Computed values

Compound	Symmetry	Case	Theory	Remark	¹¹⁹Sn isotropic hyperfine parameter [MHz]	Anisotropic part (A∥ − a)/2 of the ¹¹⁹Sn hyperfine interaction [MHz]
hafnium(IV) silicate	I41/amd	Sn_Hf, charge -1, spin 1/2, about D2d symmetry, nucleus: Sn with 8 O at 2.20 to 2.40 Å, part of the defect and with the most spin	r2SCAN on HSE06 geometries	this charge is never the stable one; the isotropic part lacks core polarization	-34763	-7.36